| Formula | Space group | Functional | Result |
|---|---|---|---|
| O4 Tl2 W1 | P3̄m1, no. 164 | DFT (r2SCAN) | W-site Vzz -4.24 ×10²¹ V/m²; ηQ(W) 0.00 |
| YbMo6S8 | R-3 | DFT (r2SCAN) | Mo-site Vzz 3.38 ×10²¹ V/m²; ηQ(Mo) 0.85; size of the Mo NMR quadrupolar coupling CQ 1.80 MHz; highest pure quadrupole resonance frequency of molybdenum 0.487 MHz |